Calculated properties

PbInCa in P6$_{3}$/mmc, #194 (at 2 GPa) was studied in OFR2, where its electronic DOS in a window of about ±0.2 eV centered on the Fermi energy equals 0.434 states/eV per atom. Co$_{2}$Rh$_{2}$Y$_{4}$BC in I4/mmm, #139 was studied in DFT-PBEsol, where its mean atomic volume equals 17.2 Å³ per atom. Sc4Sb2PS in P4/mmm was studied in DFT-HSE06, where its minimum optical phonon frequency ω$_{min}$ at the Γ point (imaginary modes negative) equals 68.99 cm-1. PdLa$_{2}$BaO$_{5}$ in P4/mbm, #127 was studied in SevenNet-0 (machine-learned potential) (remark: without LO-TO splitting), where its maximum zone-center phonon frequency (no LO-TO splitting) equals 610 cm-1.